DFT results

When a C vacancy in C (space group Fd$\bar{3}$m) (charge +1, spin 1/2, about C2v symmetry, nucleus: C with 4 C at 1.48 to 1.55 Å, 1.48 Å from the atom with the most spin, mean of 2 alike) is calculated with r2SCAN on HSE06 geometries (remark: in a test radical the isotropic part was over 25% off the all-electron value), the A$_{iso}$(¹³C) is -12.7 MHz and the axial component b of the carbon-13 hyperfine tensor (A∥ = a + 2b) is 2.16 MHz.

We ran DD-PBE0 on HSE06 geometries on a pair made of C-site O and C-site O in 4H-CSi (4H polytype, charge -1, spin 1/2, on the hexagonal site of C and the hexagonal site of C, about C1 symmetry, nucleus: C with 4 Si at 1.87 to 1.94 Å, 1.94 Å from the atom with the most spin) and found that its A$_{iso}$(¹³C) is 33.8 MHz, its axial component b of the carbon-13 hyperfine tensor (A∥ = a + 2b) is 5.05 MHz and its net unpaired spin inside the atomic Voronoi polyhedron is 0.055 electrons.